DFT results

* Ta2AlC (P63/mmc, No. 194), palladium substituting for aluminum: RPBE on r²SCAN geometries (remark: not checked against measurements) heat of solution of palladium (references: bulk Pd and bulk Al) 0.10 eV
* the gas-phase dissociative ionization e⁻ + BMe2(CH2SiMe3) → BMe2 + CH2SiMe3⁺ (rearranged) + 2 e⁻: PBE0-D3(BJ)//ωB97X-D3(BJ) (remark: not checked against measurements) thermochemical threshold at 0 K 10.76 eV
* alpha-quartz SiO2 (P3221), P on Si's site next to S on O's site, charge 0, spin 1/2, about C1 symmetry, nucleus: P with 3 O at 1.59 to 1.63 Å and 1 S at 2.23 Å, part of the defect and with the most spin: r²SCAN on HSE06 geometries (remark: this charge is never the stable one; the isotropic part lacks core polarization) isotropic ³¹P hyperfine coupling constant 2775 MHz, ³¹P dipolar HFC A_dip (A∥ = A_iso + 2A_dip) 111 MHz
* V_O defect in the interface region of a-Al2O3 on a-SiO2, 0.5 Å into the amorphous SiO2 from interface 1, total charge +2, reaction: H in the O vacancy + H on a nearby anion → the vacancy + H2: DFT-HSE06 (remark: one path at one site in one model; an end point may not be fully relaxed; not checked against measurements) forward activation energy 1.50 eV
* β-Si3N4(0001) with 6.0 F and 6.0 NH per nm², recoil ejection of H from the surface, kick 50° from the outward normal at a random open azimuth to the H atom, which has 1 H-N bond to the surface and lies 0.45 Å below the highest atom, 1.50 nm² cell at 0 K, one trajectory after a recoil of 7.674 eV: r²SCAN molecular dynamics local moment μ_H (within atomic spheres, t = 2.5 fs) 0.00 μ_B, local moment μ_H (within atomic spheres, t = 14.07 fs) 0.37 μ_B, local moment μ_H (within atomic spheres, t = 23.62 fs) 0.11 μ_B, local moment μ_H (within atomic spheres, t = 29.57 fs) 0.32 μ_B, local moment μ_H (within atomic spheres, t = 34.5 fs) 0.38 μ_B, local moment μ_H (within atomic spheres, t = 39.26 fs) 0.38 μ_B
* Si(100)-(2×1):Br with one Br per dimer Si atom, one impact of a neutral 5 eV Cl atom, perpendicular incidence, path 0.93 Å from Br lying 2.1 Å above the top and 0.70 Å from Si lying at the top itself, slab temperature 0 K, depths referenced to the highest host atom, positive downward: r²SCAN molecular dynamics (remark: one trajectory, not a mean) potential energy change at 75.3 fs 0.28 eV, potential energy change at 93.8 fs 0.53 eV, potential energy change at 133.1 fs 1.42 eV, potential energy change at 174.6 fs 1.93 eV, potential energy change at 195.1 fs 2.33 eV, potential energy change at 237 fs 2.37 eV
* MgZn3Se4 (P-43m, No. 215), bismuth substituting for magnesium, alloy with ordered site occupancies: DD-RSH-CAM (remark: a lower state may be missing) 0–0 transition energy for hole capture starting from charge state 0 2.64 eV, reorganization energy for hole capture by the q = 0 defect 0.82 eV, average vibrational quantum for hole capture by a center of charge 0 14 meV, Huang–Rhys factor S (lower bound, hole capture, q = 0) 57.9, classical barrier for nonradiative hole capture in charge state 0 1.00 eV, emission maximum assuming radiative hole capture by a center of charge 0 1.82 eV
* AlH3(N(CH3)3) adsorbed on the Al/Rh-terminated (110) surface of RhAl, precovered with 3.0 CH2CHCH2/nm², surface cell area 1.01 nm²: r²SCAN+rVV10//rev-vdW-DF2 (remark: the same calculation in rev-vdW-DF2 missed its lab check on clean surfaces) chemisorption or physisorption energy (negative if bound) -2.76 eV
* reconstructed hydroxylated tetragonal SrTiO3(001), SrO-terminated, with OH bridging two Sr and lattice OH, after replacing 1.7 OH per nm² by F, reaction OH(surface) + HF(g) → F(surface) + H2O(g), 1.21 nm² surface cell: rev-vdW-DF2//r²SCAN+rVV10 (remark: not checked against measurements) average ΔE of reaction over the coverage range from zero to the present coverage -0.75 eV, mean differential reaction energy over the coverage step from 0.8 per nm² to this coverage -0.74 eV
* chlorinated monoclinic-phase HfO2(-111), 2.3 nm⁻² terminal Cl plus 6.9 nm⁻² bridging Cl, one impact of a neutral 50 eV Ar atom, polar angle 0°, aim offset 0.1 Å from the middle of the largest open gap between the top atoms, incoming line 0.14 Å from O (0.6 Å below top) and 1.89 Å from Hf (0.1 Å below top), 0 K substrate: RPBE on r²SCAN geometries (remark: not checked against measurements; the slab is thin for this impact; one trajectory, not a mean) permanent energy change from the Ar impact (relaxed slab with the Ar and any ejected species at rest, vs. untouched slab and free projectile) 6.25 eV
* Ir(CH2CHCH2)3 adsorbed on Ir(111) precovered with 5.6 NH per nm², 1.61 nm² cell: optB88-vdW//rev-vdW-DF2 (remark: the same calculation in rev-vdW-DF2 missed its lab check on clean surfaces; the layer has a lower arrangement that the search missed; the search may have missed a lower arrangement of the layer; it binds differently on the clean surface) E_ads − E_ads(clean surface), positive if weaker 0.46 eV
* amorphous In-Zn oxide (In:Zn = 1:2), Zn atom (bonded to 4 O; 2.75 Å from the defect) at an O vacancy (charge +2; the missing O was bonded to 1 In and 3 Zn; nearest metals Zn at 2.3 Å, In at 2.4 Å, Zn at 2.8 Å, Zn at 2.9 Å and Zn at 3.0 Å): HSE06 on r²SCAN geometries (remark: such values missed their lab check; a learned potential made the glass) ⁶⁷Zn quadrupole coupling constant (C_Q) 43.4 MHz